Calculated properties

PBEsol on HSE06 geometries run on 3C-SiC [F-43m], Ag on Si's site, 3C polytype, charge 0, spin 3/2, about Td symmetry, nucleus: Ag with 4 C at 2.14 Å, part of the defect and with the most spin (remark: transition-metal guests' couplings missed their lab check; the orbital term is left out, and may be large) finished: ¹⁰⁷Ag dipolar hyperfine coupling T (A∥ = a_iso + 2T) = 0.00 MHz
PBEsol on HSE06 geometries run on zinc-blende SiGe [F-43m], Ag on Si's site, an ordered alloy, charge +1, spin 1, about Cs symmetry, nucleus: Ag with 4 Ge at 2.52 to 2.58 Å, part of the defect, 2.52 Å from the atom with the most spin (remark: transition-metal guests' couplings missed their lab check; the orbital term is left out, and may be large) finished: ¹⁰⁷Ag dipolar hyperfine coupling T (A∥ = a_iso + 2T) = 5.44 MHz